Computed values

PET-OMat-S (machine-learned potential) predicts that Ga₇PSb₆ in R3m has a heat of formation of -0.15 eV/atom.